r²SCAN predicts that PtScMgSi (P63mc) (-4.5% uniaxial strain along [1-100]) has a D(E) averaged from about 0.2 eV below to about 0.2 eV above EF of 0.375 states/eV per atom.

PBE+D3(BJ) gives WSSe (P-3m1) (+2.4% biaxial strain in the (0001) plane) a lattice constant a of 3.293 angstrom, a unit cell dimension c of 12.37 angstrom, a ρ of 8.431 g cm⁻³, a mean distance to the closest neighbouring atom of 2.469 angstrom, a shortest S–neighbor distance in the first coordination shell of 2.430 angstrom and a distance from S to its farthest first-shell neighbor of 2.430 angstrom.

RPBE gives TiWO5 (I4mm) a computed bandgap energy of 0.77 eV.

DFT-LDA gives Co4Ni3Cu (Pmmm) (+3% uniaxial strain along [010]) a D(E) averaged from about 0.2 eV below to about 0.2 eV above EF of 1.181 states/eV per atom, a spin polarisation in the vicinity of the Fermi level of -70.42 %, a maximum site-projected spin moment of 1.647 μ_B, a ΔE vs. the undeformed cell of 5.971 meV atom⁻¹ and a uniaxial stress (+ tensile, − compressive) of 6.615 GPa.